DFT results

According to LAK on r2SCAN geometries, an O atom (bonded to 2 In, 1 Ga and 1 Zn at 1.89 to 2.21 Å) in melt-quenched amorphous InGaZnO₄ (quench rate 270 K/ps) (defect-free, quenched sample 8) (remark: such values missed their lab check; a learned potential made the glass) has a quadrupole coupling C_Q of ¹⁷O of 2.69 MHz.

According to LAK on r2SCAN geometries, an O atom (bonded to 2 In, 1 Ga and 1 Zn; 3.11 Å from the defect) at an O vacancy (charge +2; the missing O was bonded to 2 In and 1 Zn; nearest metals In at 2.5 Å, In at 2.5 Å, Zn at 2.6 Å, Ga at 2.7 Å and Ga at 3.4 Å) in a-In–Ga–Zn–O with cation ratio In:Ga:Zn = 2:1:1 (remark: such values missed their lab check; a learned potential made the glass; the sign means little, as η is near 1) has a quadrupole coupling C_Q of ¹⁷O of 2.04 MHz.

At the LAK on r2SCAN geometries level, an O atom (bonded to 1 In, 1 Ga and 2 Zn; 3.56 Å from the defect) at interstitial H (charge +1; as a hydroxyl; nearest metals Zn at 2.5 Å, In at 2.7 Å, In at 2.7 Å, In at 2.7 Å and Zn at 2.9 Å) in a-In–Ga–Zn–O with cation ratio In:Ga:Zn = 2:1:3 (remark: such values missed their lab check; a learned potential made the glass; includes a lasting rearrangement of the glass) shows a quadrupole coupling C_Q of ¹⁷O of -2.96 MHz.

According to LAK on r2SCAN geometries, an O atom (bonded to 1 In, 1 Ga and 1 Zn; to 1 In, 1 Ga and 2 Zn without the defect; 1.61 Å from the defect) at interstitial H (charge +1; as a hydroxyl; nearest metals Zn at 2.3 Å, Ga at 2.4 Å, Ga at 2.7 Å, Zn at 2.9 Å and Zn at 3.1 Å) in a-In–Ga–Zn–O with cation ratio In:Ga:Zn = 1:1:2 (remark: such values missed their lab check; a learned potential made the glass; includes a lasting rearrangement of the glass) has a quadrupole coupling C_Q of ¹⁷O of -3.80 MHz.